First-principles data

With r2SCAN+rVV10 with HSE06 band edges, we obtain for cubic C(110) deposited on tetragonal BaTe2(112) a valence offset (film less substrate) of -1.35 eV and a conduction offset (film less substrate) of 2.88 eV. Calculations on orthorhombic P2O5(100) deposited on cubic Ge(110) with r2SCAN+rVV10 with HSE06 band edges yield a valence offset (film less substrate) of -6.31 eV and a conduction offset (film less substrate) of 0.622 eV. Calculations on cubic Na2S(111) deposited on hexagonal SrIn2P2(0001), fit 3 with r2SCAN+rVV10 with HSE06 band edges yield a valence offset (film less substrate) of -2.78 eV and a conduction offset (film less substrate) of -0.194 eV. Calculations on trigonal CaI2(0001) deposited on rhombohedral NaYS2(0001) with r2SCAN+rVV10 with HSE06 band edges yield a valence offset (film less substrate) of -2.79 eV and a conduction offset (film less substrate) of -1.70 eV. With r2SCAN+rVV10 with HSE06 band edges, we obtain for orthorhombic MgSiN2(100) deposited on rhombohedral RbErS2(10-11) (remark: 4f levels left out) a valence offset (film less substrate) of 0.0639 eV and a conduction offset (film less substrate) of 2.49 eV. With r2SCAN+rVV10 with HSE06 band edges, we obtain for Pnma LaYO3(100) on Fm-3m Ar(110) a valence offset (film less substrate) of 4.87 eV and a conduction offset (film less substrate) of 0.812 eV. Calculations on cubic GaP(110) deposited on cubic BP(110) with r2SCAN+rVV10 with HSE06 band edges yield a valence offset (film less substrate) of -0.416 eV and a conduction offset (film less substrate) of -0.154 eV. Calculations on tetragonal Nd2O2Te(101) deposited on cubic GaAs(111)A, fit 3 with r2SCAN+rVV10 with HSE06 band edges (remark: 4f levels left out) yield a valence offset (film less substrate) of -0.818 eV and a conduction offset (film less substrate) of 0.0486 eV. Calculations on cubic Ge(110) deposited on cubic La2Zr2O7(110) with r2SCAN+rVV10 with HSE06 band edges yield a valence offset (film less substrate) of 3.77 eV and a conduction offset (film less substrate) of -1.11 eV. With r2SCAN+rVV10 with HSE06 band edges, we obtain for monoclinic NdSe2(100) deposited on hexagonal MoTe2(0001) (remark: 4f levels left out) a valence offset (film less substrate) of -0.237 eV and a conduction offset (film less substrate) of -1.00 eV. Calculations on orthorhombic Cs2S(101) deposited on rhombohedral Sb2TeSe2(0001) with r2SCAN+rVV10 with HSE06 band edges yield a valence offset (film less substrate) of 0.534 eV and a conduction offset (film less substrate) of 3.25 eV. Calculations on Immm LiC(112) on F-43m CdS(110) with r2SCAN+rVV10 with HSE06 band edges yield a valence offset (film less substrate) of -1.30 eV and a conduction offset (film less substrate) of 1.24 eV.